Simulation summary

Crystal; Symmetry; Case; Theory; Remark; Result
tetragonal CrBrCl; P4/nmm, no. 129; -; PBE; -; lowest zone-center optical phonon frequency (negative if imaginary) -152.8 1/cm
MgCdTe2; P-4m2; -1.2% uniaxial strain along [001]; SevenNet-l3i5 (machine-learned potential); -; lowest zone-center optical phonon frequency (negative if imaginary) 36.50 1/cm
InN (indium mononitride); -; (0001) in-plane biaxial strain of +0.5%; GFN1-xTB (tight binding); -; lowest zone-center optical phonon frequency (negative if imaginary) 67.67 1/cm
cubic Al3GaN4; Pm-3m, no. 221; -; PET-OMat-S (machine-learned potential); -; lowest zone-center optical phonon frequency (negative if imaginary) 214.5 1/cm
orthorhombic TiZrS3O; Amm2, no. 38; -; SevenNet-l3i5 (machine-learned potential); -; lowest zone-center optical phonon frequency (negative if imaginary) -61.92 1/cm
BiSbTe3; -; sheet, +6% biaxial strain in its plane; PBE+D3; -; lowest zone-center optical phonon frequency (negative if imaginary) 32.38 1/cm
rhombohedral VMoN2; R-3m, no. 166; -; PBE; doubtful; lowest zone-center optical phonon frequency (negative if imaginary) 104.2 1/cm
trigonal MgCdCa8Se10; P3m1, no. 156; -; MACE-MPA-0 (machine-learned potential); -; lowest zone-center optical phonon frequency (negative if imaginary) 26.66 1/cm
trigonal Te; P3121; +1.5% biaxial strain in the (11-20) plane; PET-MAD-S 1.6+D3(BJ) (machine-learned potential); -; lowest zone-center optical phonon frequency (negative if imaginary) 82.91 1/cm
orthorhombic ZnB2CGe; Pmn2_1, no. 31; -; PET-OMat-S (machine-learned potential); -; lowest zone-center optical phonon frequency (negative if imaginary) 44.45 1/cm
hexagonal Pd2SeTe; P-6m2, no. 187; (0001) in-plane biaxial strain of -1%; PBE; -; lowest zone-center optical phonon frequency (negative if imaginary) 81.63 1/cm
GeSb2Te4; -; sheet; MACE-MPA-0 (machine-learned potential); -; lowest zone-center optical phonon frequency (negative if imaginary) 26.83 1/cm
trigonal La2Au2MgSn; P3m1, no. 156; -; PBE; -; lowest zone-center optical phonon frequency (negative if imaginary) 39.06 1/cm
trigonal HfZr3Se8; P-3m1, no. 164; (0001) in-plane biaxial strain of +1.6%; r2SCAN+rVV10; -; lowest zone-center optical phonon frequency (negative if imaginary) 57.43 1/cm
tetragonal TiNiCoAl; P4mm, no. 99; -; MACE-MPA-0 (machine-learned potential); -; lowest zone-center optical phonon frequency (negative if imaginary) 165.2 1/cm
tetragonal Li2BaGa2; I4/mmm, no. 139; -; PBE; -; lowest zone-center optical phonon frequency (negative if imaginary) 79.11 1/cm
Hf3ZrO8; P-42m; -3.6% biaxial strain in the (001) plane; PBEsol; -; lowest zone-center optical phonon frequency (negative if imaginary) 90.36 1/cm
GeSi3C4; P3m1; on the lattice of PbSi3C4; PBEsol; -; lowest zone-center optical phonon frequency (negative if imaginary) 143.9 1/cm
InAlSb2; R3m; +2.25% shear strain between [11-20] and [0001]; PBE+D3; -; lowest zone-center optical phonon frequency (negative if imaginary) 39.08 1/cm
trigonal MgCd2PAs; P3m1, no. 156; uniaxially strained by +3.6% along [11-20], zero transverse strain; PBEsol; -; lowest zone-center optical phonon frequency (negative if imaginary) 63.19 1/cm
trigonal EuCd2PSb; P3m1, no. 156; -; MACE-MPA-0 (machine-learned potential); -; lowest zone-center optical phonon frequency (negative if imaginary) 58.81 1/cm
tetragonal In2PAs; P-4m2, no. 115; (001) in-plane biaxial strain of +2.4%; GFN1-xTB (tight binding); -; lowest zone-center optical phonon frequency (negative if imaginary) 38.82 1/cm
rhombohedral LaAgO2; R-3m, no. 166; at 5 gigapascals; PBEsol; -; "lowest zone-center optical phonon frequency (negative if imaginary) 85.54 1/cm; average ε_∞ 5.056; n_avg (long-wavelength limit, mean over directions) 2.249"
tetragonal GeGaSbSe4; I-4m2, no. 119; -; MACE-MPA-0 (machine-learned potential); -; lowest zone-center optical phonon frequency (negative if imaginary) -77.09 1/cm